Calculated properties

When Rb2KUF6 (P21/c) is calculated with r2SCAN+U, the electron mass (at 3° from the normal to the ab plane) is 0.53 m_e and the electron mass (across that direction) is 0.54 m_e.
We ran r2SCAN+rVV10 on monoclinic Cd3In2F8 (C2/m) and found that its electron mass (at 10° from the normal to the bc plane) is 0.35 m_e, its electron mass (at 10° from c) is 0.83 m_e and its electron mass (along b) is 1.3 m_e.
When rhombohedral RaRuF6 (R-3m) is calculated with DFT (r2SCAN), the electron mass (in the ab plane) is 26 m_e and the electron mass (along c) is 17 m_e.
We ran r2SCAN+rVV10 on orthorhombic Rb3AlP2 (Ibam) and found that its electron mass (along a) is 0.20 m_e, its electron mass (along b) is 0.27 m_e and its electron mass (along c) is 0.33 m_e.
When RbMgZnCl5 (C2/c) is calculated with r2SCAN+rVV10, the electron mass (at 14° from a) is 0.48 m_e and the electron mass (across that direction) is 0.41 m_e.
When monoclinic Na2Cd2Se2S (C2/m) is calculated with r2SCAN+rVV10, the electron mass (at 24° from the normal to the ab plane) is 0.18 m_e, the electron mass (along b) is 0.23 m_e and the electron mass (at 3° from [10−1]) is 0.24 m_e.
When monoclinic Sn(SO4)2 (P2_1/c) is calculated with DFT (r2SCAN), the electron mass (at 18° from the normal to the ab plane) is 0.63 m_e, the electron mass (along b) is 0.67 m_e and the electron mass (at 18° from a) is 0.68 m_e.
When Cs3PaSe8 (I-42m) is calculated with r2SCAN+rVV10, the electron mass (in the ab plane) is 8.0 m_e and the electron mass (along c) is 11 m_e.
We ran r2SCAN+U on trigonal MnTiWO6 (P-31c) and found that its electron mass (in the ab plane) is 3.2 m_e and its electron mass (along c) is 9.5 m_e.
We ran r2SCAN+rVV10 on triclinic RbUI2Br8 (P-1) and found that its electron mass (at 16° from [01−1]) is 1.2 m_e and its electron mass (at 26° from the normal to the bc plane) is 7.7 m_e.
We ran r2SCAN+rVV10 on rhombohedral Tl3La3NpS8 (R-3m) and found that its electron mass (in the ab plane) is 3.6 m_e.
When Rb3Ca2CdF9 (P-3m1) is calculated with DFT (r2SCAN), the electron mass (in the ab plane) is 0.60 m_e and the electron mass (along c) is 0.62 m_e.
When Bi2AlS4Cl (C2/m) is calculated with r2SCAN+rVV10, the electron mass (along b) is 0.25 m_e, the electron mass (at 12° from [10−1]) is 0.41 m_e and the electron mass (at 7° from [101]) is 0.68 m_e.
We ran DFT (r2SCAN) on monoclinic Li3(NH)(NH2) (Pm) and found that its electron mass (along [10−1]) is 0.48 m_e, its electron mass (at 20° from [101]) is 0.53 m_e and its electron mass (along b) is 0.54 m_e.
When monoclinic Ba2CaIn2P4 (C2/m) is calculated with r2SCAN+rVV10, the electron mass (along b) is 0.15 m_e, the electron mass (along c) is 0.73 m_e and the electron mass (normal to the bc plane) is 1.1 m_e.
We ran r2SCAN+rVV10 on monoclinic Sn2SCl2 (P2_1/m) and found that its electron mass (along b) is 0.37 m_e, its electron mass (along a) is 0.49 m_e and its electron mass (normal to the ab plane) is 10 m_e.
We ran r2SCAN+U on triclinic MgV5O12 (P1) and found that its electron mass (at 18° from [1−10]) is 2.1 m_e, its electron mass (at 13° from c) is 3.9 m_e and its electron mass (at 24° from [110]) is 8.7 m_e.
We ran DFT (r2SCAN) on monoclinic HoErAc2O6 (P2_1/c) and found that its electron mass (normal to the ab plane) is 0.35 m_e, its electron mass (along b) is 0.36 m_e and its electron mass (along a) is 0.38 m_e.
When RbCrP2Se2S5 (C2) is calculated with r2SCAN+rVV10, the electron mass (along b) is 1.5 m_e, the electron mass (at 13° from a) is 12 m_e and the electron mass (at 13° from the normal to the ab plane) is 15 m_e.
We ran r2SCAN+rVV10 on CdBrF (P21/m) and found that its electron mass (normal to the bc plane) is 0.33 m_e, its electron mass (along b) is 0.37 m_e and its electron mass (along c) is 0.39 m_e.
When monoclinic RbCrI3 (C2/c) is calculated with r2SCAN+U+rVV10, the electron mass (along b) is 2.2 m_e and the electron mass (at 2° from a) is 3.3 m_e.
We ran DFT (r2SCAN) on triclinic RaCuP2O7 (P-1) and found that its electron mass (along a) is 9.1 m_e.
When Cs3KCd2Br8 (P-3m1) is calculated with r2SCAN+rVV10, the electron mass (in the ab plane) is 0.41 m_e and the electron mass (along c) is 0.43 m_e.
We ran r2SCAN+rVV10 on KNa5P2 (Immm) and found that its electron mass (along a) is 0.13 m_e, its electron mass (along b) is 0.15 m_e and its electron mass (along c) is 0.15 m_e.